DFT results

Task: estimate the ωB97X-D3(BJ) result for the transition state of the gas-phase abstraction MoHCp(CO)3 + Cl → MoCp(CO)3 + HCl (doublet path).
Answer: length of the Mo-H bond being cleaved 1.76 Å, Mayer bond order of the breaking Mo–H bond 0.57, forming Cl–H bond length 1.89 Å and Mayer bond order of the developing chlorine–hydrogen bond 0.18

Q: What does harmonic transition-state theory on r²SCAN+rVV10//rev-vdW-DF2 give for the reaction SiH2Cl2* → SiH2Cl* + Cl* on Ni/Si-terminated NiSi(111) precovered with 1.9 (EtCp) per nm² (1.54 nm² cell) (remark: the same calculation in rev-vdW-DF2 missed its lab check on clean surfaces' barriers; an adsorbed state may be short-lived; only an estimate, as no saddle converged)?
A: The log10 of the forward rate coefficient in s⁻¹ at 200 °C is 12.4, the log10 of the forward rate coefficient in s⁻¹ at 300 °C is 12.2 and the log10 of the forward rate coefficient in s⁻¹ at 400 °C is 12.0.

Q: What does r²SCAN on HSE06 geometries give for Ge on Al's site next to Mg on Al's site in wurtzite AlN (P63mc) (charge +1, spin 1/2, about Cs symmetry, nucleus: Al with 4 N at 1.89 Å, 2.86 Å from the atom with the most spin)?
A: The quadrupole coupling constant C_Q(²⁷Al) is 1.24 MHz and the site spin magnetisation (Voronoi-cell integration) is -0.004 electrons.

Task: estimate the ωB97X-D3(BJ) result for the reactant complex of the gas-phase oxidative addition Ir(MeCp) + H2S → IrH(MeCp)(SH) (triplet).
Answer: entropy relative to the separated reactants at 298 K and 1 bar -148.0 J/(mol K), net Hirshfeld charge on the first reactant moiety -0.17 e and total spin population on the atoms of the first reactant 1.88

Q: What does PBEsol on rescaled r²SCAN geometries give for a substrate-free layer, 0.62 nm thick, parallel to the (010) plane of TiSi2 (Fddd, No. 70) (with a the shortest axis and c the longest, 9 atomic layers, both faces Si-terminated and cut 0.72 Å above the next Ti layer, with 4.9 H atoms/nm² adsorbed in an ordered layer on the top face) (remark: this method missed its lab check on elements' work functions)?
A: The work function Φ averaged over both faces is 4.57 eV.

Q: What does r²SCAN+rVV10 give for a gain peak (mostly the N-H stretch of weakly hydrogen-bonded NH2 bonded to Hf and Si; the lower in wavenumber of 2 such) in the infrared difference spectrum (after less before, reacting groups only, field normal to the surface, 20 cm-1 line width) of the step N-H* + HfI4 → N-HfI3* + HI on β-Si3N4(0001) with 6.0 NH2 and 6.0 NH per nm² (1.5 nm² cell) (remark: such values missed their lab check in r2SCAN+rVV10; the product may have lower forms)?
A: The harmonic frequency is 3275 cm-1.

Task: estimate the RPBE//r²SCAN+rVV10 result for the removal of one surface atom as MoBr4(g) on initially clean Mo(100) after adsorption of 15.2 Br atoms per nm² (0.79 nm² cell) (remark: not checked against measurements; a rebuilt layer, which a real surface needn't reach; an upper bound; its electronic state is in doubt; r2SCAN+rVV10's magnetism here may be an artefact).
Answer: removal energy at the easiest site found, with any ligands taken from the surface -0.50 eV

Task: estimate the HSE06 on r²SCAN geometries result for an In atom (bonded to 4 O and 2 H; to 5 O without the defect; 1.83 Å from the defect) at an O vacancy holding two H (charge 0; as two H on metals; the missing O was bonded to 2 In and 2 Zn; nearest metals Zn at 2.1 Å, Zn at 2.1 Å, In at 2.2 Å, In at 2.8 Å and Zn at 3.2 Å) in amorphous In-Zn oxide (In:Zn = 1:5) (remark: such values missed their lab check, which had only other elements; a learned potential made the glass).
Answer: C_Q (e²qQ/h) of ¹¹⁵In 320 MHz

Q: What does HSE06 give for V_O in amorphous Ga-Zn-O (Ga:Zn = 5:1 at. ratio) (remark: a learned potential made the glass; not checked against measurements)?
A: The SD over sites of the lowest one-hop vacancy diffusion barrier, charge state +2 is 0.37 eV.

Q: What does HSE06 on r²SCAN geometries give for a hydroxyl's H at interstitial H (charge -1; with two electrons trapped on metals) in amorphous In-Ga-Zn oxide (In:Ga:Zn = 4:2:3) (remark: such values missed their lab check, which had only other elements; a learned potential made the glass; most sites may ionize in a larger cell; some sites include a lasting rearrangement of the glass; most sites are probably less stable than at charge +1)?
A: The unsigned quadrupolar coupling C_Q of the ²H nucleus, average of the 6 sites where its oxygen atom has bonds to 2 In and 1 Zn is 0.243 MHz.

Q: What does LDA on r²SCAN+rVV10 geometries give for a short-circuited TiN(111)/Al0.67Sc0.33N(0001)/TiN(111) capacitor with a wurtzite film and Ti-terminated electrodes (8 cation planes thick, ordered alloy with zigzag chains of the rarer cation, rock-salt TiN strained to fit the film, abrupt single-domain model, with 1 N removed and 1 O added for each outermost cation at its top interface, polarized toward the top interface) (remark: not checked against measurements; the electrode is strained by up to 5.6%; includes any change in the interface's reconstruction)?
A: The interface N replacement energy vs. the stoichiometric interface and N2 and O2 at 0 K (uncorrected) is -2.53 eV per N replaced.

Q: What does r2SCAN give for yttrium interstitial in amorphous Cu50Zr50 (relaxed from the largest voids, mean over sites) (remark: a learned potential made the glass)?
A: The net Bader charge on Y in the relaxed resting position is 1.36 e, the V_B(Y), relaxed site is 16.2 Å³, the magnetic moment of Y at rest (not at a saddle point) is 0 Bohr magnetons and the nearest-neighbour distance from Y at its equilibrium position is 2.73 Å.